1. ScBN2 (P3m1): PBEsol (remark: doubtful) electron effective mass m* 0.94 m_0
2. ordered W0.25Mo0.75Se2 (Pmm2), -1.5% biaxial strain in the (010) plane: rev-vdW-DF2 (remark: doubtful) electron effective mass m* 0.58 m_0
3. SnSrHf2O6 (tin strontium hafnium oxide) (P4/mmm): LDA electron effective mass m* 0.63 m_0
4. PbZnS2 (lead zinc sulfide) (P63mc): r2SCAN+rVV10 electron effective mass m* 0.33 m_0
5. Zr5SiN8 (I-4): mBJ electron effective mass m* 1.31 m_0
6. 21R-carborundum (R3m): GFN1-xTB (tight binding) electron effective mass m* 0.59 m_0 [observed: SiC (α, wurtzite, P63mc): electron mass = 0.6 m_e]
7. Cs2TlBiBr6 (cesium thallium bismuth bromide) (Fm-3m): revPBE electron effective mass m* 0.25 m_0
8. α-trisilicon tetranitride (P31c): BLYP electron effective mass m* 0.73 m_0 [observed: Si3N4 (amorphous): electron mass = 0.5 m_e (film, approximate value)]